DFT results

| Formula | Case | Functional | Remark | Quadrupole coupling C_Q of ¹⁷O [MHz] |
|---|---|---|---|---|
| a-InGaZnO4 | O atom (bonded to 2 In and 1 Ga; 2.99 Å from the defect) at interstitial H (charge -1; as a hydroxyl; nearest metals Ga at 2.2 Å, Ga at 2.5 Å, Ga at 2.7 Å, Zn at 2.8 Å and In at 3.0 Å) | HSE06 on r²SCAN geometries | such values missed their lab check; a learned potential made the glass; metals trap two of the electrons, and in HSE06 such forms are almost never as stable as charge +1; includes a lasting rearrangement of the glass | 5.89 |
| Ga-Zn-O in the amorphous phase (Ga:Zn at. ratio 5:1) | O atom (bonded to 3 Ga; 3.20 Å from the defect) at interstitial H (charge -1; as a hydroxyl; nearest metals Ga at 2.3 Å, Zn at 2.8 Å, Ga at 3.0 Å, Ga at 3.1 Å and Ga at 3.1 Å) | LAK on r²SCAN geometries | such values missed their lab check; a learned potential made the glass; metals trap two of the electrons, and in HSE06 such forms are almost never as stable as charge +1 | 4.77 |